Ba4Te2SeS [P2/m], electrons by HSE06 + spin-orbit coupling => thermopower S with 1e+18 carriers/cm³ at 600 K -583 uV/K, thermopower S with 1e+19 carriers/cm³ at 600 K -385 uV/K, thermopower S with 1e+20 carriers/cm³ at 600 K -196 uV/K, thermopower S with 1e+21 carriers/cm³ at 600 K -62 uV/K
orthorhombic TaPtS5 [No. 63], mobile holes (h⁺) by HSE06 + spin-orbit coupling => thermopower S with 1e+18 carriers/cm³ at 600 K 3 uV/K, thermopower S with 1e+19 carriers/cm³ at 600 K 3 uV/K, thermopower S with 1e+20 carriers/cm³ at 600 K 4 uV/K, thermopower S with 1e+21 carriers/cm³ at 600 K 11 uV/K
trigonal LiYbAlF6 [No. 163], conduction electrons by HSE06 + spin-orbit coupling => thermopower S with 1e+18 carriers/cm³ at 600 K -506 uV/K, thermopower S with 1e+19 carriers/cm³ at 600 K -310 uV/K, thermopower S with 1e+20 carriers/cm³ at 600 K -135 uV/K
rhombohedral MgIn2Se2S2 [No. 166], conduction electrons by r2SCAN + spin-orbit coupling => thermopower S with 1e+18 carriers/cm³ at 600 K -363 uV/K, thermopower S with 1e+19 carriers/cm³ at 600 K -178 uV/K, thermopower S with 1e+20 carriers/cm³ at 600 K -57 uV/K
orthorhombic BaCl2·H2O [No. 62], mobile holes (h⁺) by HSE06 + spin-orbit coupling => thermopower S with 1e+18 carriers/cm³ at 600 K 708 uV/K, thermopower S with 1e+19 carriers/cm³ at 600 K 510 uV/K, thermopower S with 1e+20 carriers/cm³ at 600 K 315 uV/K, thermopower S with 1e+21 carriers/cm³ at 600 K 144 uV/K
Sr2PO3N [Pnma], holes by r2SCAN + spin-orbit coupling => thermopower S with 1e+18 carriers/cm³ at 600 K 714 uV/K, thermopower S with 1e+19 carriers/cm³ at 600 K 516 uV/K, thermopower S with 1e+20 carriers/cm³ at 600 K 317 uV/K, thermopower S with 1e+21 carriers/cm³ at 600 K 122 uV/K
tetragonal Li4SrN2 [No. 141], mobile holes (h⁺) by HSE06 + spin-orbit coupling => thermopower S with 1e+18 carriers/cm³ at 600 K 766 uV/K, thermopower S with 1e+19 carriers/cm³ at 600 K 568 uV/K, thermopower S with 1e+20 carriers/cm³ at 600 K 370 uV/K, thermopower S with 1e+21 carriers/cm³ at 600 K 181 uV/K
TlSbF6 [R-3m], electrons by HSE06 + spin-orbit coupling => thermopower S with 1e+18 carriers/cm³ at 600 K -665 uV/K, thermopower S with 1e+19 carriers/cm³ at 600 K -467 uV/K, thermopower S with 1e+20 carriers/cm³ at 600 K -272 uV/K, thermopower S with 1e+21 carriers/cm³ at 600 K -107 uV/K
trigonal Pr2O2Se [No. 164], mobile holes (h⁺) by r2SCAN + spin-orbit coupling => thermopower S with 1e+18 carriers/cm³ at 600 K 595 uV/K, thermopower S with 1e+19 carriers/cm³ at 600 K 398 uV/K, thermopower S with 1e+20 carriers/cm³ at 600 K 211 uV/K, thermopower S with 1e+21 carriers/cm³ at 600 K 80 uV/K
orthorhombic Zr3N4 [No. 62], conduction electrons by HSE06 + spin-orbit coupling => thermopower S with 1e+18 carriers/cm³ at 600 K -696 uV/K, thermopower S with 1e+19 carriers/cm³ at 600 K -498 uV/K, thermopower S with 1e+20 carriers/cm³ at 600 K -299 uV/K, thermopower S with 1e+21 carriers/cm³ at 600 K -93 uV/K
trigonal Ba3Si6O12N2 [No. 147], conduction electrons by r2SCAN + spin-orbit coupling => thermopower S with 1e+18 carriers/cm³ at 600 K -499 uV/K, thermopower S with 1e+19 carriers/cm³ at 600 K -304 uV/K, thermopower S with 1e+20 carriers/cm³ at 600 K -129 uV/K
cubic Mg3HgS4 [No. 215], mobile holes (h⁺) by r2SCAN + spin-orbit coupling => thermopower S with 1e+18 carriers/cm³ at 600 K 789 uV/K, thermopower S with 1e+19 carriers/cm³ at 600 K 591 uV/K, thermopower S with 1e+20 carriers/cm³ at 600 K 394 uV/K, thermopower S with 1e+21 carriers/cm³ at 600 K 204 uV/K
tetragonal TiSnO4 [No. 119], conduction electrons by r2SCAN + spin-orbit coupling => thermopower S with 1e+18 carriers/cm³ at 600 K -665 uV/K, thermopower S with 1e+19 carriers/cm³ at 600 K -467 uV/K, thermopower S with 1e+20 carriers/cm³ at 600 K -269 uV/K, thermopower S with 1e+21 carriers/cm³ at 600 K -82 uV/K
K2AgVS4 [Fddd], holes by HSE06 + spin-orbit coupling => thermopower S with 1e+18 carriers/cm³ at 600 K 681 uV/K, thermopower S with 1e+19 carriers/cm³ at 600 K 483 uV/K, thermopower S with 1e+20 carriers/cm³ at 600 K 289 uV/K, thermopower S with 1e+21 carriers/cm³ at 600 K 122 uV/K
In2SbP [I-42d], holes by r2SCAN + spin-orbit coupling (remark: The undoped crystal's own electrons and holes change the coefficient by 10 μV/K or more up to 10¹⁸ per cm³ at 600 K and up to 10¹⁹ at 900 K, and the second set's often at heavier doping and lower temperature too. Those values, of which some even have their sign reversed, hang on the gap, and on giving electrons and holes the same relaxation time. r2SCAN usually makes a gap too narrow. HSE06 gives these bands a gap of 0.69 eV) => thermopower S with 1e+18 carriers/cm³ at 600 K 459 uV/K, thermopower S with 1e+19 carriers/cm³ at 600 K 342 uV/K, thermopower S with 1e+20 carriers/cm³ at 600 K 176 uV/K, thermopower S with 1e+21 carriers/cm³ at 600 K 73 uV/K
triclinic C6H6KNaO7 [No. 2], conduction electrons by HSE06 + spin-orbit coupling (remark: The electrons are so heavy that they may hop rather than move in bands, which the calculation assumes) => thermopower S with 1e+18 carriers/cm³ at 600 K -764 uV/K, thermopower S with 1e+19 carriers/cm³ at 600 K -566 uV/K, thermopower S with 1e+20 carriers/cm³ at 600 K -367 uV/K, thermopower S with 1e+21 carriers/cm³ at 600 K -170 uV/K
anorthite (CaAl2Si2O8) [P-1], electrons by HSE06 + spin-orbit coupling => thermopower S with 1e+18 carriers/cm³ at 600 K -486 uV/K, thermopower S with 1e+19 carriers/cm³ at 600 K -290 uV/K, thermopower S with 1e+20 carriers/cm³ at 600 K -118 uV/K
CsSr2Nb3O10 [P4/mmm], holes by r2SCAN + spin-orbit coupling => thermopower S with 1e+18 carriers/cm³ at 600 K 804 uV/K, thermopower S with 1e+19 carriers/cm³ at 600 K 606 uV/K, thermopower S with 1e+20 carriers/cm³ at 600 K 407 uV/K, thermopower S with 1e+21 carriers/cm³ at 600 K 208 uV/K
HgIn4P4S [R3m], electrons by r2SCAN + spin-orbit coupling => thermopower S with 1e+18 carriers/cm³ at 600 K -272 uV/K, thermopower S with 1e+19 carriers/cm³ at 600 K -113 uV/K
triclinic TiNbSbO6 [No. 2], conduction electrons by HSE06 + spin-orbit coupling => thermopower S with 1e+18 carriers/cm³ at 600 K -815 uV/K, thermopower S with 1e+19 carriers/cm³ at 600 K -616 uV/K, thermopower S with 1e+20 carriers/cm³ at 600 K -418 uV/K, thermopower S with 1e+21 carriers/cm³ at 600 K -218 uV/K
tetragonal Ca4BiSbS [No. 107], mobile holes (h⁺) by r2SCAN + spin-orbit coupling (remark: The undoped crystal's own electrons and holes change the coefficient by 10 μV/K or more up to 10¹⁸ per cm³ at 900 K, and the second set's often at heavier doping and lower temperature too. Those values hang on the gap, and on giving electrons and holes the same relaxation time. r2SCAN usually makes a gap too narrow. HSE06 gives these bands a gap of 1.03 eV) => thermopower S with 1e+18 carriers/cm³ at 600 K 467 uV/K, thermopower S with 1e+19 carriers/cm³ at 600 K 277 uV/K, thermopower S with 1e+20 carriers/cm³ at 600 K 130 uV/K, thermopower S with 1e+21 carriers/cm³ at 600 K 39 uV/K
vacancy-ordered double perovskite Cs2PtBr6, conduction electrons by HSE06 + spin-orbit coupling => thermopower S with 1e+18 carriers/cm³ at 600 K -600 uV/K, thermopower S with 1e+19 carriers/cm³ at 600 K -402 uV/K, thermopower S with 1e+20 carriers/cm³ at 600 K -212 uV/K, thermopower S with 1e+21 carriers/cm³ at 600 K -64 uV/K
monoclinic Y2WO6, conduction electrons by r2SCAN + spin-orbit coupling (remark: The electrons are so heavy that they may hop rather than move in bands, which the calculation assumes) => thermopower S with 1e+18 carriers/cm³ at 600 K -808 uV/K, thermopower S with 1e+19 carriers/cm³ at 600 K -609 uV/K, thermopower S with 1e+20 carriers/cm³ at 600 K -410 uV/K, thermopower S with 1e+21 carriers/cm³ at 600 K -210 uV/K
tetragonal AgCNH2S2 [No. 122], mobile holes (h⁺) by HSE06 + spin-orbit coupling => thermopower S with 1e+18 carriers/cm³ at 600 K 780 uV/K, thermopower S with 1e+19 carriers/cm³ at 600 K 581 uV/K, thermopower S with 1e+20 carriers/cm³ at 600 K 383 uV/K, thermopower S with 1e+21 carriers/cm³ at 600 K 186 uV/K
pyrochlore AgSbO3, mobile holes (h⁺) by r2SCAN + spin-orbit coupling (remark: The undoped crystal's own electrons and holes change the coefficient by 10 μV/K or more up to 10¹⁸ per cm³ at 600 K and up to 10¹⁹ at 900 K, and the second set's often at heavier doping and lower temperature too. Those values, of which some even have their sign reversed, hang on the gap, and on giving electrons and holes the same relaxation time. r2SCAN usually makes a gap too narrow. HSE06 gives these bands a gap of 2.00 eV; The holes are so heavy that they may hop rather than move in bands, which the calculation assumes) => thermopower S with 1e+18 carriers/cm³ at 600 K 758 uV/K, thermopower S with 1e+19 carriers/cm³ at 600 K 658 uV/K, thermopower S with 1e+20 carriers/cm³ at 600 K 461 uV/K, thermopower S with 1e+21 carriers/cm³ at 600 K 268 uV/K
monoclinic AgAlGe2O6 [No. 15], conduction electrons by HSE06 + spin-orbit coupling => thermopower S with 1e+18 carriers/cm³ at 600 K -469 uV/K, thermopower S with 1e+19 carriers/cm³ at 600 K -275 uV/K, thermopower S with 1e+20 carriers/cm³ at 600 K -107 uV/K
tetragonal CaYAlO4 [No. 107], conduction electrons by r2SCAN + spin-orbit coupling => thermopower S with 1e+18 carriers/cm³ at 600 K -518 uV/K, thermopower S with 1e+19 carriers/cm³ at 600 K -322 uV/K, thermopower S with 1e+20 carriers/cm³ at 600 K -142 uV/K
monoclinic Cu2GeS3, mobile holes (h⁺) by HSE06 + spin-orbit coupling => thermopower S with 1e+18 carriers/cm³ at 600 K 649 uV/K, thermopower S with 1e+19 carriers/cm³ at 600 K 452 uV/K, thermopower S with 1e+20 carriers/cm³ at 600 K 263 uV/K, thermopower S with 1e+21 carriers/cm³ at 600 K 112 uV/K
shandite-type Co3InSnS2, conduction electrons by r2SCAN + spin-orbit coupling (remark: The undoped crystal's own electrons and holes change the coefficient by 10 μV/K or more up to 10¹⁹ per cm³ at 300 K, up to 10²⁰ at 600 K and up to 10²¹ at 900 K, and the second set's often at heavier doping and lower temperature too. Those values, of which some even have their sign reversed, hang on the gap, and on giving electrons and holes the same relaxation time. r2SCAN usually makes a gap too narrow. HSE06 gives these bands a gap of 0.62 eV) => thermopower S with 1e+18 carriers/cm³ at 600 K 68 uV/K, thermopower S with 1e+19 carriers/cm³ at 600 K 46 uV/K, thermopower S with 1e+20 carriers/cm³ at 600 K -161 uV/K, thermopower S with 1e+21 carriers/cm³ at 600 K -229 uV/K
monoclinic BaAg2GeSeS3 [No. 8], mobile holes (h⁺) by r2SCAN + spin-orbit coupling (remark: The undoped crystal's own electrons and holes change the coefficient by 10 μV/K or more up to 10¹⁸ per cm³ at 900 K, and the second set's often at heavier doping and lower temperature too. Those values hang on the gap, and on giving electrons and holes the same relaxation time. r2SCAN usually makes a gap too narrow. HSE06 gives these bands a gap of 1.44 eV) => thermopower S with 1e+18 carriers/cm³ at 600 K 507 uV/K, thermopower S with 1e+19 carriers/cm³ at 600 K 311 uV/K, thermopower S with 1e+20 carriers/cm³ at 600 K 137 uV/K, thermopower S with 1e+21 carriers/cm³ at 600 K 64 uV/K
Y2Pt2O7 [Fd-3m], electrons by r2SCAN + spin-orbit coupling => thermopower S with 1e+18 carriers/cm³ at 600 K -658 uV/K, thermopower S with 1e+19 carriers/cm³ at 600 K -460 uV/K, thermopower S with 1e+20 carriers/cm³ at 600 K -266 uV/K, thermopower S with 1e+21 carriers/cm³ at 600 K -98 uV/K
monoclinic SiS2 [No. 14], mobile holes (h⁺) by HSE06 + spin-orbit coupling => thermopower S with 1e+18 carriers/cm³ at 600 K 773 uV/K, thermopower S with 1e+19 carriers/cm³ at 600 K 575 uV/K, thermopower S with 1e+20 carriers/cm³ at 600 K 377 uV/K, thermopower S with 1e+21 carriers/cm³ at 600 K 183 uV/K